Calculated properties

Within optPBE-vdW, a (10-10) film of Ti2ZnN (about 13 Å thick, with Hf for the outermost Ti) is found to have a DOS near E<sub>F</sub> (about ±0.2 eV) of 0.586 states/eV per atom.

The (10-11) surface plane of rhombohedral Sc<sub>6</sub>BiO<sub>12</sub> (R-3) (11.9 Å thick) was studied in SG4, where its DOS near E<sub>F</sub> (about ±0.2 eV) equals 0.493 states/eV per atom.

Within DFT-PBEsol, orthorhombic MgZnHg<sub>2</sub>STe<sub>3</sub> (Amm2) is found to have a modulus of rigidity (Hill average) of 14.07 GPa, an aggregate Young's modulus Y (VRH) of 38.12 GPa, an ω<sub>max</sub>(Γ) of the simulation cell of 292.4 1/cm, a formation energy referenced to the Amm2 phases of MgZn<sub>3</sub>STe<sub>3</sub> and MgHg<sub>3</sub>STe<sub>3</sub> of 15.92 meV atom⁻¹, a Poisson's ratio ν<sub>H</sub> in the Hill approximation of 0.355 and a longitudinal wave velocity of the polycrystalline aggregate of 3.161 km/s.

The (010) surface plane of monoclinic AgCdAlTe<sub>3</sub> (Cm) (6.6 Å thick) was studied in PET-OMat-S (machine-learned potential), where its specific surface energy equals 0.2 J/m².

Within rVV10, the point defect Bi<sub>Ta</sub> in hexagonal Ta<sub>2</sub>NbMoSe<sub>8</sub> (P-6m2) (25% Bi doping) is found to have a DOS near E<sub>F</sub> (about ±0.4 eV) of 0.565 states/eV per atom.

MgCu2SnSe4 (P-42m) was studied in MACE-MPA-0 (machine-learned potential), where its compression modulus equals 51 GPa.

Within DFT (LDA), N substituting for C in TiTaC2 (I41/amd) (1 in 16) (remark: doubtful: it includes the strain energy of another functional's geometry) is found to have a substitution energy E<sub>sub</sub> of -2.5 eV.

Within DFT-r2SCAN, monoclinic In<sub>3</sub>Se<sub>4</sub> (C2/m) is found to have a closest atom–atom distance of 2.693 Å.

The (100) surface plane of triclinic V<sub>2</sub>Ni<sub>13</sub> (P-1) (8.5 Å thick) was studied in DFT-PBEsol, where its DOS near E<sub>F</sub> (about ±0.2 eV) equals 1.401 states/eV per atom.

Within DFT-HSE06, the (100) surface of Be2Zn3SSe4 (I-4m2) (5.7 Å film) is found to have a specific surface energy of 0.4 J/m².

The point defect Lu<sub>Y</sub> in cubic YHfCo<sub>4</sub> (F-43m) (substituted fraction x = 1/4) was studied in MACE-MPA-0 (machine-learned potential), where its substitution energy E<sub>sub</sub> equals -0.5 eV.

Within DFT-r2SCAN, Pd2Au8Al (C2/m) is found to have an a-axis length of 14.47 Å, a b-axis lattice constant of 4.126 Å, a lattice constant c of 6.418 Å, a mass density of 16.41 g cm⁻³, an average nearest-neighbor distance of 2.804 Å and a lattice parameter β (conventional cell) of 106.5 deg.

A (10-10) slab of YNb<sub>2</sub>B<sub>6</sub> (thickness ≈ 14 Å, indexed as {11-20} in the underlying hexagonal cell, Ta substituted for the outermost Nb) was studied in DFT-r2SCAN, where its DOS near E<sub>F</sub> (about ±0.2 eV) equals 0.192 states/eV per atom.

monoclinic Ta<sub>2</sub>Pd<sub>4</sub>Ag<sub>2</sub>Hg (Cm) was studied in DFT-PBEsol, where its DOS near E<sub>F</sub> (about ±0.4 eV) equals 0.486 states/eV per atom and its formation energy referenced to the C2/m phases of Ta<sub>2</sub>Pd<sub>4</sub>Hg<sub>3</sub> and Ta<sub>2</sub>Pd<sub>4</sub>Ag<sub>3</sub> equals -19.07 meV atom⁻¹.

monoclinic FeTa<sub>2</sub>O<sub>6</sub> (iron(II) tantalate) (C2/m) was studied in DFT-PBEsol, where its maximum local spin moment equals 3.555 μB. In the lab, FeTa2O6 (P42/mnm) shows an ordered moment of 4.08 μB (for Fe).

The (100) surface of PbClI (P4/nmm) (14.2 Å film) was studied in DFT-PBEsol, where its specific surface energy equals 0.1 J/m².